Calculated properties

CaTlScN2 in R3m | PBEsol | formation energy -0.92 eV per atom
BP in I-4m2, Ge substituting for B, under +1.5% of biaxial strain in the (001) plane, 1 in 16 | r²SCAN | substitution energy 2.86 eV
Mg2CdCl6 in P-31m | vdW-DF-C09 | enthalpy of mixing ΔH_mix from the P-3m1 end members MgCl2 and CdCl2 5.194 meV per atom
4H-SiC, Al incorporated on the Si sublattice (site 2 of 2), 1 of 16 replaced | PBEsol | substitution energy 1.79 eV
BaCo2As2 in I4/mmm | PBEsol | DOS within ~0.2 eV of EF 0.940 states/eV per atom | DOS spin polarization near EF 5.95 % | maximum spin magnetic moment on a single atom 0.054 μ_B
GaVC2 in R3m, (11-20) surface, 6.6 Å film | PBEsol | calculated direct band gap 0.675 eV
Ba2TiSnO6 in Amm2, neutral O vacancy (next to 1 Ti), 30-atom cell, from the pure elements | PBE (remark: doubtful: it includes the strain energy of another functional's geometry) | energy of formation 5.33 eV
Mg5Pb in R32, neutral Mg vacancy (next to 9 Mg and 3 Pb), Mg-rich case, periodic cell with 24 atoms | PBEsol (remark: doubtful) | energy of formation 0.45 eV